1. TaN [P-6m2], H migration by the interstitial mechanism, no tunneling, in the slowest direction, within the (001) plane: RPBE + harmonic transition-state theory on rescaled r2SCAN geometries and vibrations (remark: not checked against measurements) common logarithm of the diffusion constant in m² s⁻¹ at 100 °C -38.2, common logarithm of the diffusion constant in m² s⁻¹ at 400 °C -23.6, common logarithm of the diffusion constant in m² s⁻¹ at 800 °C -16.9, Arrhenius activation energy Ea of diffusion at 400 °C 2.41 eV, common logarithm of the diffusion frequency factor D₀ in m²/s at 400 °C -5.6
2. Ti2CN [I4_1/amd], interstitial hydrogen (H_i) diffusion, slowest axis, which lies in the (001) plane, without tunneling correction: RPBE + harmonic transition-state theory on rescaled r2SCAN geometries and vibrations (remark: not checked against measurements; most of the impurity would be trapped at vacancies, so a measured diffusivity would be lower) common logarithm of the diffusion constant in m² s⁻¹ at 100 °C -12.4, common logarithm of the diffusion constant in m² s⁻¹ at 400 °C -9.9, common logarithm of the diffusion constant in m² s⁻¹ at 800 °C -8.8, Arrhenius activation energy Ea of diffusion at 400 °C 0.41 eV, common logarithm of the diffusion frequency factor D₀ in m²/s at 400 °C -6.8
3. RuSi [Pm-3m], interstitial fluorine (F_i) diffusion: r2SCAN+rVV10 + harmonic transition-state theory on rescaled r2SCAN geometries and vibrations (remark: not checked against measurements; most of the impurity would be trapped at vacancies, so a measured diffusivity would be lower) common logarithm of the diffusion constant in m² s⁻¹ at 100 °C -16.5, common logarithm of the diffusion constant in m² s⁻¹ at 400 °C -12.1, common logarithm of the diffusion constant in m² s⁻¹ at 800 °C -10.1, Arrhenius activation energy Ea of diffusion at 400 °C 0.73 eV, common logarithm of the diffusion frequency factor D₀ in m²/s at 400 °C -6.7
4. TiAl3 [I4/mmm], interstitial fluorine (F_i) diffusion, along the fastest diffusion direction, in the (001) plane: r2SCAN + harmonic transition-state theory (remark: not checked against measurements) common logarithm of the diffusion constant in m² s⁻¹ at 100 °C -9.3, common logarithm of the diffusion constant in m² s⁻¹ at 400 °C -8.3, common logarithm of the diffusion constant in m² s⁻¹ at 800 °C -7.8, Arrhenius activation energy Ea of diffusion at 400 °C 0.16 eV, common logarithm of the diffusion frequency factor D₀ in m²/s at 400 °C -7.1